DFT-PBEsol run on orthorhombic NbW3Mo [#42], +2% uniaxial strain along [010] finished: volume = 16.1 A^3/atom
DFT-HSE06 run on trigonal PbMn2S6 [#162] (remark: not the ground state) finished: formation energy from the elements = -0.24 eV/atom
r²SCAN+D3(BJ) run on monoclinic CSe2 [#15] finished: G_VRH = 3.49 GPa, Young's modulus (Voigt–Reuss–Hill average) = 8.91 GPa
PET-MAD-S 1.6 (machine-learned potential) run on Ag2HgSiS2Se2 [C2] finished: bulk modulus = 47 GPa
MS-B86bl run on BAl6As6Sb [R3m] (remark: doubtful: it includes the strain energy of another functional's geometry) finished: formation energy from the elements = -0.29 eV/atom
BEEF-vdW run on MgAg2TiSe4 [I-4] finished: formation energy from the elements = -0.72 eV/atom
DFT-PBEsol run on monoclinic Zn6SSe2Te3 [#6], +1.5% biaxial strain in the (001) plane finished: distance from tellurium to the furthest atom in its first coordination sphere = 2.674 Å, ε⊥ (normal to the (001) plane) = -0.924 %
DFT-HSE06 run on tetragonal InGa2 [#139], +2% biaxial strain in the (001) plane finished: DOS within ~0.2 eV of EF = 0.384 states/eV per atom, avg. Fermi velocity vF = 14.38 10⁵ m/s